{"formula": "Ag3Te", "sg": "Pm-3m, No. 221", "case": "Pb replacing Ag (Pb_{Ag}), 1 in every 24 substituted", "xc": "HSE03", "DOS within ~0.4 eV of E_F [states/eV per atom]": 0.184}